{"formula": "rhombohedral ScAlCO", "sg": "R3̄m", "xc": "the study of doping limits (r2SCAN+rVV10, against HSE06's band edges)", "n-type doping limit below the conduction-band bottom [eV]": -0.339, "p-type doping limit above the valence-band top [eV]": 0.04}